Computed values

* intermediate 1 in the scission of the Si-Ge bond of SiGe (cluster model Si(GeH3)(OH)2-GeH3) by the HF2⁻ anion in an aqueous medium, 4 further explicit waters, etchant at 1 mol/L, associative path; at this point: adduct: B3LYP-D4/C-PCM Si-Ge distance (bond to the leaving group) 2.492 Å, Si-F distance (new bond) 1.795 Å, angle between the new bond and the bond to the leaving group 177 degrees
* the third transition state in the aqueous cleavage of the Si-Ge bond of Si(GeH3)(OH)2-GeH3 (a cluster model of SiGe) by OH⁻, 4 further explicit waters, etchant at 1 mol/L, associative path; at this point: H transfer: B3LYP-D4/C-PCM Si-Ge distance (bond to the leaving group) 4.119 Å, magnitude of the imaginary frequency 1408 cm-1
* intermediate in the aqueous oxidation of the Si-Ge bond of Si(OH)2F-GeH3 (a cluster model of SiGe) by peracetic acid, 3 further explicit waters, etchant at 1 mol/L, multistep oxidation; at this point: adduct: B3LYP-D4/C-PCM Si-Ge distance (bond to the leaving group) 2.413 Å
* first transition state in the aqueous oxidation of the Si-Ge bond of Si(OH)2-Ge on an edge of a ten-atom cage cut from silicon and capped with H, as on a (100) face, with Si elsewhere (a cluster model of SiGe) by HO2⁻, 3 further explicit waters, etchant at 1 mol/L, multistep oxidation; at this point: Si-O forms: B3LYP-D4/C-PCM Si-Ge distance (bond to the leaving group) 2.425 Å, magnitude of the imaginary frequency 59 cm-1, Si-O distance (forming bond) 2.561 Å, angle between the forming bond and the bond to the leaving group 174 degrees
* the intermediate in the aqueous cleavage of the Si-Ge bond of SiH2(GeH3)-GeH3 (a cluster model of SiGe) by water, 4 further explicit waters, in pure water, direct path with no adduct; at this point: with the bond broken and a new group on the center: B3LYP-D4/C-PCM Si-Ge distance (bond to the leaving group) 4.219 Å, Si-O distance (new bond) 1.668 Å, angle between the new bond and the bond to the leaving group 46 degrees
* first transition state for cleavage of the Si–Ge bond in the SiGe cluster model SiH2(GeH3)-GeH3 by OH⁻ in aqueous solution, 1 further explicit water, etchant at 1 mol/L, associative path; at this point: Si-O forms: B3LYP-D4/C-PCM Si-Ge distance (bond to the leaving group) 2.380 Å, magnitude of the imaginary frequency 97 cm-1, Si-O distance (forming bond) 2.542 Å, angle between the forming bond and the bond to the leaving group 79 degrees